{"formula": "gas-phase dissociation tmeda → (CH3)2NCH2CH2 + NMe2", "case": "parent molecule: tetramethylethylenediamine", "xc": "r2SCAN-D4//ωB97X-D3(BJ)", "remark": "not checked against measurements", "BDE(0 K) [eV]": 2.85}